r2SCAN+rVV10 on rescaled r2SCAN geometries predicts that hydrogen trapped by the nitrogen vacancy in N₅Ta₄ [#87] (energetically preferred site on the N sublattice) (remark: not checked against measurements) has a log10 of the vacancy concentration per host atom required to trap 50% of the H at 100 °C of -21.3, a log10 of the vacancy concentration per host atom required to trap 50% of the H at 400 °C of -11.8 and a log10 of the vacancy concentration per host atom required to trap 50% of the H at 800 °C of -7.5.